First-principles data

In6AlSb7 in P1, V_Sb^{×} center (site 1 of 7), supercell size: 28 atoms | PBEsol+D3(BJ) | calculated HOMO-LUMO energy gap ΔEHL: 0.000 eV
Sr3Pt4Ge2 in C2/m, (001) surface, 8.5 Å film | DFT (PBEsol) | surface energy: 0.9 J/m^2
ZrMoSi4C6 in Pmm2, Hf_Zr center, 1 of 4 replaced | DFT-LDA | average DOS within approximately ±0.4 eV of the Fermi level: 0.195 states/eV per atom
ScNb2B4 in Immm | PET-OMAD-S (machine-learned potential) | lowest zone-center optical phonon frequency (negative if imaginary): 170.0 1/cm
VSn3S6Se2 in Cm, Cu_i^{×} center, supercell size: 24 atoms | DFT (PBEsol) | average DOS within approximately ±0.4 eV of the Fermi level: 0.390 states/eV per atom | near-EF spin polarization: 50.27 % | net spin magnetic moment per cell: 2.958 μ_B | maximum spin magnetic moment on a single atom: 1.131 μ_B
MgCu3Zn2, slab model of the (10-10) surface, ≈11 Å thick, Cu → Pt substitution at the outermost Cu sites | DFT (PBEsol) | mean nearest-neighbour distance: 2.489 Å | thickness d from the bottommost to the topmost atom: 9.856 Å | separation between a replacement atom and the closest atom in the rest of the thin film: 2.441 Å
HfIr6Ga5 in Immm, Ir_Ga^{×} center (next to 4 Ga, 2 Hf and 8 Ir), supercell size: 24 atoms | HSE06 hybrid DFT | average DOS within approximately ±0.4 eV of the Fermi level: 0.246 states/eV per atom
Ti2Mn2VNiAl2 in P-4m2 | r2SCAN meta-GGA | a: 4.289 Å | c-axis lattice parameter: 6.126 Å | theoretical density: 5.441 g cm⁻³ | mean nearest-neighbour distance: 2.613 Å | average nearest-neighbor distance around V (CN = 14): 2.824 Å